Calculated properties

Ti4MnSe8 in R-3m; HSE06 hybrid DFT; largest atomic spin magnetic moment: 4.387 μB
TaV5Rh2 in P-4m2, ε_biax = +1% in the (001) plane; r2SCAN meta-GGA; a-axis length: 4.855 Å; cell parameter along the c axis: 4.844 Å; mass per unit volume: 9.328 g/cm^3; mean nearest-neighbour (NN) spacing: 2.480 Å; shortest Rh–neighbor distance in the first coordination shell: 2.681 Å; longest Rh bond length in the first coordination shell: 2.745 Å
SbS in P-3m1, ε_biax = +1% in the (0001) plane; PET-OMat-S+D3(BJ) (machine-learned potential); strain energy Es: 1.193 meV/atom; mean in-plane stress (negative in compression): 0.755 GPa
Nb3Mn5Co3Al in P3m1; HSE06 hybrid DFT; calculated bandgap: 0.00 eV